DFT results

Q: What does r2SCAN give for a neutral iridium vacancy in Ir2Mn (space group Cm, #8)?
A: The total magnetic moment change ΔM upon vacancy formation is 0.24 μB.

Task: estimate the HSE06 result for a neutral oxygen vacancy in ordered Sn0.125Ge0.875O2 (space group Pmmm, #47).
Answer: total magnetic moment change ΔM upon vacancy formation 0.00 μB

Q: What does r2SCAN give for a neutral germanium vacancy in Ti2GeN (space group P6_3/mmc, #194)?
A: The total magnetic moment change ΔM upon vacancy formation is 0.00 μB.

Q: What does r2SCAN give for a neutral Hf vacancy in Pd2HfGa (space group Fm-3m)?
A: The total magnetic moment change ΔM upon vacancy formation is 0.00 μB.

Task: estimate the r2SCAN result for a neutral manganese vacancy in Pt2MnTa (space group I4/mmm, #139).
Answer: total magnetic moment change ΔM upon vacancy formation 2.18 μB

Task: estimate the HSE06 result for a neutral oxygen vacancy in aluminum niobate (space group I4_1md, #109).
Answer: total magnetic moment change ΔM upon vacancy formation 2 μB

Q: What does HSE06 give for a neutral oxygen vacancy in GaY3O6 (space group Cmc2_1, #36)?
A: The total magnetic moment change ΔM upon vacancy formation is 0.00 μB.

Task: estimate the r2SCAN result for a neutral O vacancy in SnV2O7 (space group Pa-3).
Answer: total magnetic moment change ΔM upon vacancy formation 0.00 μB

Task: estimate the r2SCAN+rVV10 result for a neutral tellurium vacancy in MoTe6O6F30 (space group P-1, #2).
Answer: total magnetic moment change ΔM upon vacancy formation 0.00 μB

Q: What does r2SCAN give for a neutral Ba vacancy in Ba2P2TeO9 (space group P-1)?
A: The total magnetic moment change ΔM upon vacancy formation is 0.00 μB.

Task: estimate the r2SCAN result for a neutral Zn vacancy in SrZnSnSe4 (space group Ama2).
Answer: total magnetic moment change ΔM upon vacancy formation 0.00 μB

Q: What does r2SCAN give for a neutral silver vacancy in SnAg2Se3 (space group Cmc2_1, #36)?
A: The total magnetic moment change ΔM upon vacancy formation is 0.00 μB.

Q: What does r2SCAN give for a neutral silver vacancy in Ag3Ge5P6 (space group I-43m, #217)?
A: The total magnetic moment change ΔM upon vacancy formation is 0.00 μB.

Q: What does r2SCAN give for a neutral platinum vacancy in Pt2Ho5Te2 (space group Cmcm, #63) (remark: 4f moments left out)?
A: The total magnetic moment change ΔM upon vacancy formation is 0.00 μB.

Task: estimate the r2SCAN result for a neutral O vacancy in ScVO4 (space group P2/c).
Answer: total magnetic moment change ΔM upon vacancy formation 2 μB

Task: estimate the r2SCAN result for a neutral oxygen vacancy in Pb3GeO5 (space group P2_1, #4).
Answer: total magnetic moment change ΔM upon vacancy formation 0.00 μB